Computed values

* the reaction W(C6H6)2(g) + 2/3 Si3H8(g) → WSi2(s) + 2 C6H6(g) + 8/3 H2(g): RPBE//rev-vdW-DF2 (remark: this method missed its lab check, putting depositions too far uphill) electronic energy change of the reaction, ΔE -3.96 eV, free energy change of the reaction at 200 °C, 1 bar of each gas -5.63 eV, free energy change of the reaction at 300 °C, 1 bar of each gas -5.96 eV, free energy change of the reaction at 400 °C, 1 bar of each gas -6.29 eV
* the reaction Ru(chd)(CO)3* + O* → Ru(cyclo[CH2CHCHCHCHCH])(CO)3* + OH* on Ru(0001) precovered with 7.5 O per nm², 1.59 nm² cell, chd: 1,3-cyclohexadiene: optB88-vdW//rev-vdW-DF2 (remark: the same calculation in rev-vdW-DF2 missed its lab check on clean surfaces' barriers; the clean surface's cell may differ in width) ΔE_a,app (covered − clean), with gas-phase reference states 1.54 eV